DFT results

Crystal & Symmetry & Method & Result \\
\hline
Ag$_3$Ba & Pnma & r2SCAN meta-GGA & electrons per atom (filled shells, Ba 5p) 6.0; band centre from the Fermi level (filled shells, Ba 5p) -14.23 eV; electrons per atom (filled shells, Ag 4d) 9.9; band centre from the Fermi level (filled shells, Ag 4d) -4.84 eV \\
AlDy$_2$ & Pnma & r2SCAN meta-GGA & volume 26.1 Å³/atom \\
Rh$_2$Sn$_2$Sr & P4/nmm & r2SCAN meta-GGA & nearest neighbours (Rh–Sn) 2.64 Å; nearest neighbours (Sr–Sn) 3.46 Å \\
LaSi$_3$ & P6$_3$/mmc & r2SCAN meta-GGA & interband ε2 (3 eV) 16; interband ε2 (5 eV) 8.5 \\